Calculated properties

Calculations on the solution-phase equilibrium C2H4NO2⁻ + [Al(C2H4NO2)(H2O)4]²⁺ ⇌ [Al(C2H4NO2)2(H2O)2]⁺ + 2 H2O (solvent: water) (ligand, in any protonation state: glycinate) with PBE0-D3(BJ)/SMD//B3LYP-D4 with no outer waters (remark: the same calculation in ωB97M-V/SMD missed its lab check; the method's mean absolute error on like measurements is 10.0 log units) yield a binding constant expressed as log10 K at 25 °C of 18.2.
Calculations on the aqueous cleavage of the Si-H bond of Si(CH3)3-H (a cluster model of hydrogen-rich SiC or SiCO) by HF (3 extra explicit H2O, [etchant] = 1 M, direct route, no adduct) with PBE0-D3(BJ)/SMD//B3LYP-D4 (remark: this method missed its lab check) yield a G(reactant complex) − G(separated reactants) at 25 °C of 24.0 kJ/mol, a Gibbs energy of the activated complex minus that of the isolated reactants at 25 °C (Si–F formation and Si–H rupture with 4-fold hydrogen transfer) of 128.3 kJ/mol and a G_rel of the product complex (25 °C, reference: infinitely separated reactants) of -64.5 kJ/mol.
Calculations on a Zn atom (bonded to 4 O; 3.27 Å from the defect) at an O vacancy (charge 0; the missing O was bonded to 3 Ga; nearest metals Ga at 1.4 Å, Ga at 2.2 Å, Ga at 2.8 Å, Zn at 3.3 Å and Ga at 3.3 Å) in amorphous gallium zinc oxide with an atomic Ga:Zn ratio of 2:1 with r²SCAN (remark: not checked against measurements; a learned potential made the glass; with the core hole its sign may differ) yield an initial-state Zn 1s core-level binding energy shift relative to the Zn average in the defect-free film of 0.09 eV and a defect-induced initial-state shift in the Zn 1s binding energy of the same atom of 0.03 eV.
Calculations on Pbcn-phase HfO2 with Sc substituting 6.25% of the cations, compensated by O vacancies at 1.56% of O sites (0% biaxial strain relative to the polar phase's (001) plane, lowest-energy orientation for this phase, one Hf30Sc2O63 SQS cell) with PBEsol (remark: not checked against measurements) yield a calculated band-gap energy (counting any defect levels) of 3.91 eV.